Simulation summary

r2SCAN+rVV10 predicts that LiBiCl4 [I41/a] has a volume per atom of 23.3 Å³/atom.
r2SCAN meta-GGA predicts that NiSiP [P213] has a ρ of 4.67 g/cc, an E_coh per atom of 4.37 eV atom⁻¹ and a DOS at the Fermi level of 0.588 per eV per atom.